Simulation summary

compound, symmetry, system, functional, remark, result
NiLaMg2, "Cmcm, #63", "Pd_Ni defect, x_Pd = 25%", r²SCAN, -, lattice constant a 4.298 Å; lattice constant b 10.20 Å; lattice constant c 8.254 Å; mean distance from the doped site to its 9 nearest neighbours 2.894 Å; change in volume per atom 1.806 %
AlSc2YN4, "P2/m, #10", -, GGA-PBEsol, -, lattice constant a 5.505 Å; lattice constant b 3.180 Å; lattice constant c 5.544 Å
(010) ZrHfO4 surface, "Pc, #7", 5.0 Å slab, GGA-PBEsol, -, theoretical band gap 3.4 eV
Hf4C3N, "Pm-3m, #221", "neutral v_C defect, 32-atom supercell", GGA-PBEsol, -, density of states within about 0.4 eV of the Fermi level 0.201 states/eV per atom
2H-WTe2, -, "isolated sheet, 2 layers thick", r²SCAN, -, electron affinity 3.6 eV
osbornite (TiN), -, "(001) facet, 4.2 Å slab", GGA-PBEsol, -, mean distance to the nearest neighbour 2.031 Å; distance between the film's outermost nuclei 2.155 Å; shortest distance between two atoms 2.031 Å
Cd3Pb3Se2STe3, "Cm, #8", -, SevenNet-0 (machine-learned potential), -, volume 29 Å³ per atom
VPO5, "C2/m, #12", "Ge_P defect, site fraction 1/4", GGA-PBE, "doubtful: the moment doesn't fit the electron count, so bands are partly filled on this k-mesh", net spin moment of the cell 0.603 μB; largest spin moment on one atom 0.071 μB
Co4Fe3MnP4, "Pm, #6", -, GGA-PBEsol, -, density of states within about 0.4 eV of the Fermi level 0.659 states/eV per atom; spin polarisation near the Fermi level -42.07 %; largest spin moment on one atom 2.515 μB; energy of mixing from MnCoP and FeCoP in the Pnma structure 2.641 meV/atom
Al5PAs3Sb, "P1, #1", "neutral v_Al defect (next to 1 As, 1 P and 2 Sb), 30-atom supercell", r²SCAN, -, mean outward shift of the defect site's first shell of neighbours -0.223 Å; largest shift of a host atom 0.466 Å
(11-20) WZrC2 surface, "P-6m2, #187", 9.3 Å slab, MACE-MPA-0 (machine-learned potential), -, surface energy 2.9 J/m²
(11-20) AlYO3 surface, "R-3c, #167", 5.3 Å slab, GGA-PBEsol, "doubtful: the cells may differ in a second way, such as a distortion that only some of them made, so their differences needn't come from the stated change", theoretical band gap 4.1 eV